First-principles data

Q: What does dielectric-dependent range-separated hybrid r2SCAN give for Cl substituting for Se in an isolated 2H-WSe$_2$ monolayer biaxially stretched by 2%?
A: The stable charge state at midgap Fermi level is 1 e, the most positive stable charge state is 1 e and the lower limit of the stable charge-state range is 0.00 e.